{"formula": "Ta3Ti(110) slab", "sg": "Fm-3m", "case": "d_slab = 9.3 Å", "xc": "optB88-vdW", "DOS within ~0.2 eV of EF [states/eV per atom]": 1.631}
{"formula": "Zn2Al3", "case": "(010) slab, ~14 Å thick ({110} of the parent cubic lattice), outermost Al replaced by Sn", "xc": "PBEsol+D3(BJ)", "DOS within ~0.2 eV of EF [states/eV per atom]": 0.332}
{"formula": "TiIrO4", "sg": "I-4m2", "case": "(100) surface, 3.9 Å film", "xc": "DFT (PBE)", "DOS within ~0.2 eV of EF [states/eV per atom]": 0.500}
{"formula": "rock-salt tantalum carbide", "sg": "Fm-3m", "xc": "r2SCAN+D3(BJ)", "DOS within ~0.2 eV of EF [states/eV per atom]": 0.296, "⟨vF⟩ [10⁵ m/s]": 10.06}
{"formula": "Hf2ZrSe4Te2", "sg": "C2/m", "case": "isolated sheet, 2L", "xc": "r2SCAN+rVV10", "remark": "doubtful", "DOS within ~0.2 eV of EF [states/eV per atom]": 0.088}
{"formula": "GeSiCSn", "sg": "R3m", "xc": "DFT (r2SCAN)", "DOS within ~0.2 eV of EF [states/eV per atom]": 0.027}
{"formula": "RuPt(11-20) slab", "sg": "P-6m2", "case": "d_slab = 6.8 Å", "xc": "vdW-DF-cx", "DOS within ~0.2 eV of EF [states/eV per atom]": 1.546}
{"formula": "indium(0001) slab", "sg": "P6_3/mmc", "case": "d_slab = 5.5 Å", "xc": "DFT (PBE)", "DOS within ~0.2 eV of EF [states/eV per atom]": 0.730}
{"formula": "ordered Hf0.5Zr0.5Si2(100) slab", "sg": "Pmma", "case": "d_slab = 5.5 Å", "xc": "DFT (PBE)", "DOS within ~0.2 eV of EF [states/eV per atom]": 0.480}
{"formula": "Pb3CSe", "sg": "P3m1", "xc": "LDA (VWN)", "DOS within ~0.2 eV of EF [states/eV per atom]": 0.393}
{"formula": "NiCoO2", "sg": "R-3m", "case": "(11-20) surface, 7.0 Å film", "xc": "DFT (r2SCAN)", "DOS within ~0.2 eV of EF [states/eV per atom]": 0.478}
{"formula": "HfTeS2", "sg": "P21/m", "xc": "DFT-LDA", "DOS within ~0.2 eV of EF [states/eV per atom]": 0.082}